Q: What does rev-vdW-DF2 give for P substituting for S in Ga2SeS (P-6m2) (12.5% P) (remark: doubtful: the moment doesn't fit the electron count, so bands are partly filled on this k-mesh)?
A: The net spin moment of the cell is 0.556 μB and the largest spin moment on one atom is 0.059 μB.